Calculated properties

1. a-HfO₂ (6.7 OH/nm²), reaction [C5HF6O2]* + HfCl4 → Cl* + [C5HF6O2]HfCl3* at a full inhibitor layer of hexafluoroacetylacetone (enol) (bound by Hhfac + OH* → C5HO2F6* + H2O; 2.5 per nm²), less one molecule per cell,, at a gas pressure of 10 Pa, in a 1.19 nm² simulation cell: transition-state theory on HSE06-D3(BJ)//r²SCAN+rVV10 (remark: not checked against measurements; a lower path may exist; from a constrained structure, not a true saddle; one patch of a glass that a learned potential made; the reference layer relaxed to a lower form; the top may be a constrained point on the way into the layer; the top of the way in, as none of the reaction's own was located; with estimated vibrations) log10 of the rate constant of the reaction from the adsorbed state in s⁻¹ (250 °C) 3.3
2. H-capped silicon (100)-(2×1) surface, one H on each atom of the dimers, reaction Si-H* + Ru(dmpd)2 → Si-Ru(dmpd)* + Hdmpd (with further changes of bonds; Ru(dmpd)2 = bis(2,4-dimethylpentadienyl)ruthenium), at a gas pressure of 10 Pa, in a 1.18 nm² simulation cell: transition-state theory on HSE06-D3(BJ)//r²SCAN+rVV10 (remark: r2SCAN+rVV10 missed its lab check on sticking probabilities; a lower path may exist; crowded by its periodic images; the saddle may be that of another motion) log10 of the rate constant of the reaction from the adsorbed state in s⁻¹ (250 °C) -0.1, log10 of the reverse rate constant in s⁻¹ (250 °C) -0.1, log10 of the reaction probability per collision (250 °C) -11.6
3. SiO₂(101) (α-cristobalite, NH₂ coverage 4.9 nm⁻²), reaction N-H* + MoOCl4 → N-MoCl4(OH)*, at a gas pressure of 10 Pa, in a 1.63 nm² simulation cell: transition-state theory on optB88-vdW//r²SCAN+rVV10 (remark: r2SCAN+rVV10 missed its lab check on sticking probabilities; other bonds change too; the saddle may be that of another motion; the slab has a lower form; the surface is metastable, as it has a lower form; with estimated vibrations) log10 of the rate constant of the reaction from the adsorbed state in s⁻¹ (250 °C) -1.3
4. clean Cu(111), reaction [C4H10O3Si]H* + Ru(EtCp)2 → [C4H10O3Si]Ru(EtCp)* + EtCpH (Ru(EtCp)2 = bis(ethylcyclopentadienyl)ruthenium) at a full inhibitor layer of butyltrihydroxysilane (bound by Si(nBu)(OH)3 → SiC4H11O3* + ½ H2; 5.4 per nm²), less one molecule per cell,, at a gas pressure of 10 Pa, in a 1.48 nm² simulation cell: transition-state theory on optB88-vdW//r²SCAN+rVV10 (remark: not checked against measurements; from a constrained structure, not a true saddle; the reference layer relaxed to a lower form; with estimated vibrations) log10 of the rate constant of the reaction from the adsorbed state in s⁻¹ (250 °C) -29.2
5. clean W(110), reaction Si2Cl6 → Si2Cl5* + Cl* at a full inhibitor layer of butanethiol (bound by BuSH → C4H9S* + ½ H2; 6.1 per nm²), less one molecule per cell,, at a gas pressure of 10 Pa, in a 1.48 nm² simulation cell: transition-state theory on rev-vdW-DF2//r²SCAN+rVV10 (remark: not checked against measurements; from a constrained structure, not a true saddle; the inhibitors move aside, over an unknown barrier; the reference layer relaxed to a lower form; with estimated vibrations) log10 of the rate constant of the reaction from the adsorbed state in s⁻¹ (400 °C) -4.4
6. bare TiN(100), reaction Mo(CO)6 → MoC6O6* (in which its C bonds to the surface's N), 1.16 nm² cell, gas at 10 Pa: transition-state theory on rev-vdW-DF2//r²SCAN+rVV10 (remark: this method missed its lab check on sticking probabilities; with estimated vibrations) log10 of the rate constant of the reaction from the adsorbed state in s⁻¹ (250 °C) 6.9
7. clean Mo(110), reaction HfCp2Me2 → C12H15Hf* + H* (by C-H scission; HfCp2Me2 = bis(cyclopentadienyl)dimethylhafnium), at a gas pressure of 10 Pa, in a 1.12 nm² simulation cell: transition-state theory on rev-vdW-DF2//r²SCAN+rVV10 (remark: this method missed its lab check on sticking probabilities; a lower path may exist; other bonds change too; the adsorbed molecule has a nearly broken bond; the saddle may be that of another motion; with estimated vibrations) log10 of the rate constant of the reaction from the adsorbed state in s⁻¹ (250 °C) 2.7
8. amorphous WO3 with 4.1 OH per nm² (a model of tungsten's native oxide), carrying the product of MoO2(acac)2 → MoO2(acac)* + acac*, reaction MoO2(acac)* + H2 → (MoO2(acac)·H2)* (with its H-H bond parted), at a gas pressure of 10 Pa, in a 1.46 nm² simulation cell: transition-state theory on HSE06-D3(BJ)//r²SCAN+rVV10 (remark: not checked against measurements; a spin crossing wasn't calculated; one patch of a glass that a learned potential made; the path was followed in a higher electronic state; the precursor's own reaction is doubtful; with estimated vibrations) log10 of the rate constant of the reaction from the adsorbed state in s⁻¹ (250 °C) -5.2
9. clean Ru(0001), reaction [C9H22NO3Si]* + Ru(tmm)(CO)3 → [C9H22NO3Si]Ru(tmm)(CO)2* + CO (Ru(tmm)(CO)3 = tricarbonyl(trimethylenemethane)ruthenium) at a full inhibitor layer of (3-aminopropyl)triethoxysilane (bound by APTES → SiC9H22NO3* + ½ H2; 1.3 per nm²), at a gas pressure of 10 Pa, in a 1.57 nm² simulation cell: transition-state theory on optB88-vdW//r²SCAN+rVV10 (remark: not checked against measurements; from a constrained structure, not a true saddle; with estimated vibrations) log10 of the rate constant of the reaction from the adsorbed state in s⁻¹ (250 °C) -9.5
10. (0001) surface of wurtzite CoO bearing 5.7 bridging OH groups per square nanometre, representing cobalt native oxide, reaction O-[C6H11]* + MoO2Cl2 → O-MoOCl2(O[C6H11])* at a full inhibitor layer of 3-hexyne (bound by hexyne + H* → C6H11*; 2.8 per nm²), less one molecule per cell,, at a gas pressure of 10 Pa, in a 1.40 nm² simulation cell: transition-state theory on optB88-vdW//r²SCAN+rVV10 (remark: not checked against measurements; an unconfirmed saddle; its electronic state is in doubt; this method nearly closes the oxide's gap; with estimated vibrations) log10 of the rate constant of the reaction from the adsorbed state in s⁻¹ (400 °C) -1.4
11. amorphous MoO3 with 4.1 OH per nm² (a model of molybdenum's native oxide), reaction O-H* + HfCl4 → O-HfCl3* + HCl at a full inhibitor layer of ethanol (bound by EtOH + OH* → C2H5O* + H2O; 3.4 per nm²), less one molecule per cell,, 1.46 nm² cell, gas at 10 Pa: transition-state theory on rev-vdW-DF2//r²SCAN+rVV10 (remark: not checked against measurements; from a constrained structure, not a true saddle; one patch of a glass that a learned potential made; the products lie above the transition state; with estimated vibrations) log10 of the rate constant of the reaction from the adsorbed state in s⁻¹ (250 °C) 4.6
12. amorphous Si3N4 with 4.3 F and 4.3 NH per nm², reaction N-H* + Ru(PhEt)(Et-chd) → N-Ru(Et-chd)(PhEt·H)* (Ru(PhEt)(Et-chd) = (1-ethyl-1,4-cyclohexadiene)(ethylbenzene)ruthenium), 1.16 nm² cell, gas at 10 Pa: transition-state theory on ωB97M-V//r²SCAN+rVV10 (remark: r2SCAN+rVV10 missed its lab check on sticking probabilities; a higher saddle may lie on the way; a lower path may exist; crowded by its periodic images; its edge-sharing tetrahedra may be unusually reactive; one patch of a glass that a learned potential made; the slab has a lower form; with estimated vibrations) log10 of the rate constant of the reaction from the adsorbed state in s⁻¹ (250 °C) -12.5
13. a-Al₂O₃ (7.2 OH/nm²), reaction [C6H6N]* + GaCl3 → Cl* + [C6H6N]GaCl2 at a full inhibitor layer of aniline (bound by aniline + OH* → C6H6N* + H2O; 4.5 per nm²), less one molecule per cell,, at a gas pressure of 10 Pa, in a 1.11 nm² simulation cell: transition-state theory on rev-vdW-DF2//r²SCAN+rVV10 (remark: not checked against measurements; from a constrained structure, not a true saddle; one patch of a glass that a learned potential made; the slab has a lower form; with estimated vibrations) log10 of the rate constant of the reaction from the adsorbed state in s⁻¹ (250 °C) 4.8
14. hydroxylated rutile SnO₂(110) (4.7 terminal and 4.7 bridging OH per nm²), reaction O-[C3H9Si]* + MoCl5 → O-MoCl4* + [C3H9Si]Cl at a full inhibitor layer of (dimethylamino)trimethylsilane (bound by SiMe3(NMe2) + H* → SiC3H9* + C2H7N; 2.3 per nm²), at a gas pressure of 10 Pa, in a 1.29 nm² simulation cell: transition-state theory on optB88-vdW//r²SCAN+rVV10 (remark: not checked against measurements; from a constrained structure, not a true saddle; sensitive to the slab's thickness; with estimated vibrations) log10 of the rate constant of the reaction from the adsorbed state in s⁻¹ (400 °C) -11.2